Calculated properties

- t-ZrO$_{2}$ (101) slab in vacuum (P42/nmc, 6 cation layers), indexed on a 3.6 × 3.6 × 5.2 Å cell, 1×2 cell, bare, doped with 2 Y for Zr and 1 O vacancy per 91 Å² cell, dopants in the middle layers: LDA on r2SCAN+rVV10 geometries (remark: not checked against measurements) solution energy relative to bixbyite Y$_{2}$O$_{3}$ and monoclinic ZrO$_{2}$ 0.045 eV per Y, vacuum-level step change abs(ΔE$_{vac}$(doped) − ΔE$_{vac}$(undoped)) 0.20 eV